Computed values

Hf2Pt3Se5Te5 (P1)
functional: HSE06+D3(BJ)
DOS within ~0.4 eV of EF: 0.192 states/eV per atom

intermetallic Ta3Mn (P4/mmm)
functional: r²SCAN
DOS within ~0.4 eV of EF: 0.660 states/eV per atom

intermetallic MnFe4 (R-3m)
functional: HSE06
DOS within ~0.4 eV of EF: 0.394 states/eV per atom
degree of spin polarisation around EF: -61.26 %
largest local magnetic moment (spin contribution): 3.557 μB

intermetallic Cu2Al3 (P-3m1), beryllium atom occupying an aluminum lattice site (6-fold site), 1 out of 18
functional: OFR2
DOS within ~0.4 eV of EF: 0.251 states/eV per atom

intermetallic Pt7Cu (Fm-3m), iridium atom occupying a platinum lattice site (next to 12 Pt), 1 out of 28
functional: HSE06
DOS within ~0.4 eV of EF: 0.835 states/eV per atom

intermetallic PtAuMgAg (P2/m)
functional: WC
remark: doubtful
DOS within ~0.4 eV of EF: 0.355 states/eV per atom

intermetallic TiCu3 (P63/mmc), zinc atom occupying a copper lattice site, 1 out of 18
functional: MVS
DOS within ~0.4 eV of EF: 0.843 states/eV per atom

intermetallic Hf2Cr3Al (R-3m), zinc atom occupying an aluminum lattice site, 1 out of 4
functional: PBEsol
DOS within ~0.4 eV of EF: 1.084 states/eV per atom

NpOI (P4/nmm), tellurium atom occupying an iodine lattice site, 1 out of 8
functional: HSE06+D3(BJ)
remark: doubtful
DOS within ~0.4 eV of EF: 0.323 states/eV per atom
degree of spin polarisation around EF: 99.96 %

intermetallic Sc5Ru4Ga (P4/mmm), neutral vacant scandium site (site 2 of 3), 40-atom host supercell
functional: r2SCAN+rVV10
DOS within ~0.4 eV of EF: 0.697 states/eV per atom

zirconium nickel silicide Zr2NiSi3 (Fmmm), neutral vacant silicon site (site 2 of 2), 24-atom host supercell
functional: r2SCAN+rVV10
DOS within ~0.4 eV of EF: 0.422 states/eV per atom

Mo2Si3C5 (Cm)
functional: HISS
DOS within ~0.4 eV of EF: 0.146 states/eV per atom

tetrataenite (NiFe)
functional: PBEsol
DOS within ~0.4 eV of EF: 0.839 states/eV per atom
degree of spin polarisation around EF: -20.40 %
largest local magnetic moment (spin contribution): 2.574 μB
expt.: Fe0.5Ni0.5 (alloy, Fm-3m): ordered moment = 2.54 μB (single crystal, for Fe, 300 K, disordered, neutron scattering)

intermetallic Sc4Ir2Au (R-3m)
functional: HSE12s
DOS within ~0.4 eV of EF: 0.463 states/eV per atom

lanthanum palladium aluminum silicide LaPd2Al4Si (P4/nmm), gold atom occupying a palladium lattice site (5-fold site), 1 out of 8
functional: HSE06
DOS within ~0.4 eV of EF: 0.277 states/eV per atom

Zr2IrCo (P4/mmm), Nb substituting for Zr, 1 in 16
functional: LDA
remark: not the ground state
DOS within ~0.4 eV of EF: 1.053 states/eV per atom
degree of spin polarisation around EF: -5.50 %
M_tot per cell: 6.298 μB
largest local magnetic moment (spin contribution): 0.790 μB

barium palladium tin antimonide BaPd2SnSb (P4/nmm)
functional: r²SCAN
DOS within ~0.4 eV of EF: 0.505 states/eV per atom

Y4PtIn3 (P4/mmm)
functional: PBEsol
DOS within ~0.4 eV of EF: 0.628 states/eV per atom

Sr2FeO3Br (P4/nmm)
functional: BEEF-vdW
DOS within ~0.4 eV of EF: 0.341 states/eV per atom
largest local magnetic moment (spin contribution): 3.673 μB

In5As2Sb3 (C2/m), neutral vacant antimony site (site 1 of 2), 30-atom host supercell
functional: r²SCAN
DOS within ~0.4 eV of EF: 0.414 states/eV per atom

ZrNbSn2S8 (Pm), Ga substituting for Sn (site 2 of 2), 1 in 8
functional: rVV10
DOS within ~0.4 eV of EF: 0.202 states/eV per atom

iron iridium silicide Fe3IrSi4 (R3), germanium atom occupying a silicon lattice site (next to 6 Fe, 1 Ir and 6 Si), 1 out of 16
functional: r²SCAN
DOS within ~0.4 eV of EF: 0.462 states/eV per atom
degree of spin polarisation around EF: -51.15 %
M_tot per cell: 12.44 μB

strontium platinum aluminum germanide Sr2Pt4AlGe3 (P-4m2), indium atom occupying a germanium lattice site (4-fold site), 1 out of 12
functional: r²SCAN
DOS within ~0.4 eV of EF: 0.508 states/eV per atom

intermetallic TaNb4 (I4/m), titanium atom occupying a tantalum lattice site, 1 out of 5
functional: HSEsol
DOS within ~0.4 eV of EF: 1.137 states/eV per atom

intermetallic CrRh4CuGa2 (P4/mmm)
functional: r²SCAN
DOS within ~0.4 eV of EF: 0.514 states/eV per atom
largest local magnetic moment (spin contribution): 2.703 μB

CuCo2Te4 (I41/amd), neutral Te-on-Cu antisite, 28-atom cell
functional: HSE06
DOS within ~0.4 eV of EF: 0.217 states/eV per atom

intermetallic TiTaMo2Co12 (P-6m2)
functional: PBEsol
DOS within ~0.4 eV of EF: 1.004 states/eV per atom

calcium silver fluoride CaAg5F8 (I-4), carbon atom occupying a fluorine lattice site (2-fold site), 1 out of 16
functional: HSE12s
DOS within ~0.4 eV of EF: 0.139 states/eV per atom

LaCuIrGe2 (I-4m2), Rh substituting for Ir, 1 in 5
functional: AM05
DOS within ~0.4 eV of EF: 0.651 states/eV per atom

intermetallic V3Ni5 (Pbam), neutral vanadium-on-nickel antisite defect (site 3 of 3), 32-atom host supercell
functional: HISS
DOS within ~0.4 eV of EF: 0.616 states/eV per atom

Si2CGe (Pmc21), neutral germanium-on-silicon antisite defect (site 3 of 4), 32-atom host supercell
functional: r²SCAN
DOS within ~0.4 eV of EF: 0.068 states/eV per atom

W2Mo4C5Si (P3m1), neutral W-on-Mo antisite (site 4 of 4), 48-atom cell
functional: HSE06
DOS within ~0.4 eV of EF: 0.243 states/eV per atom